Calculated properties

Q: What does B2GP-PLYP-D3(BJ)//ωB97X-D3(BJ) give for the gas-phase ion-pair formation e⁻ + Hf(OMe)4(NHMe2) → Hf(OMe)4⁻ + HNMe2⁺ + e⁻ (remark: not checked against measurements)?
A: The Eth (thermochemical, 0 K) is 9.81 eV.

Q: What does r2SCAN-D4//ωB97X-D3(BJ) give for the gas-phase dissociative electron attachment e⁻ + SeEtCl → SeCl⁻ + C2H5 (remark: not checked against measurements)?
A: The Eth (thermochemical, 0 K) is 0.05 eV.

Q: What does ωB97M-V//ωB97X-D3(BJ) give for the gas-phase dissociative ionization e⁻ + GeMe3(SMe) → GeMe2(SMe) + CH3⁺ + 2 e⁻ (remark: not checked against measurements)?
A: The Eth (thermochemical, 0 K) is 13.06 eV.

Q: What does PBE0-D3(BJ)//ωB97X-D3(BJ) give for the gas-phase dissociative electron attachment e⁻ + InMe2Ph → InMe2⁻ + Ph (remark: not checked against measurements)?
A: The Eth (thermochemical, 0 K) is 1.90 eV.

Task: estimate the CCSD(T)//ωB97X-D3(BJ) result for the Ir⁺ + O + 2e⁻ channel of gas-phase IrO electron ionization (remark: not checked against measurements; a large triples correction; a ground state's spin is unsure).
Answer: Eth (thermochemical, 0 K) 13.30 eV

Task: estimate the PBE0-D3(BJ)//ωB97X-D3(BJ) result for the gas-phase dissociative ionization e⁻ + Ni(NMe2) → Ni + NMe2⁺ + 2 e⁻ (remark: not checked against measurements; the double hybrid and the other functionals disagree; a ground state's spin is unsure; the ion is taken intact, though it has a lower isomer).
Answer: Eth (thermochemical, 0 K) 10.77 eV

Q: What does ωB97M-V//ωB97X-D3(BJ) give for the gas-phase dissociative ionization e⁻ + ZnCl(acac) → Zn(acac) + Cl⁺ + 2 e⁻ (acac: acetylacetonato) (remark: not checked against measurements)?
A: The Eth (thermochemical, 0 K) is 17.61 eV.

Q: What does CCSD(T)//ωB97X-D3(BJ) give for the gas-phase dissociative electron attachment e⁻ + ScCl2(SMe) → ScCl(SMe)⁻ + Cl (remark: not checked against measurements; spin-contaminated)?
A: The Eth (thermochemical, 0 K) is 4.06 eV.

Task: estimate the B2GP-PLYP-D3(BJ)//ωB97X-D3(BJ) result for the gas-phase dipolar dissociation e⁻ + SnBr → Sn⁺ + Br⁻ + e⁻ (remark: not checked against measurements).
Answer: Eth (thermochemical, 0 K) 7.21 eV

Q: What does ωB97M-V//ωB97X-D3(BJ) give for the gas-phase ion-pair formation e⁻ + SiMe2Br → SiMeBr⁺ + CH3⁻ + e⁻ (remark: not checked against measurements)?
A: The Eth (thermochemical, 0 K) is 10.71 eV.

Task: estimate the ωB97M-V//ωB97X-D3(BJ) result for the gas-phase dissociative electron attachment e⁻ + AlMeCl2 → AlMeCl + Cl⁻ (remark: not checked against measurements).
Answer: Eth (thermochemical, 0 K) 1.59 eV

Q: What does PBE0-D3(BJ)//ωB97X-D3(BJ) give for the dissociative (e,2e) reaction of gas-phase CH₂FCN leading to atomic N and rearranged CH₂FC⁺ (parent molecule: fluoroacetonitrile)?
A: The Eth (thermochemical, 0 K) is 15.40 eV.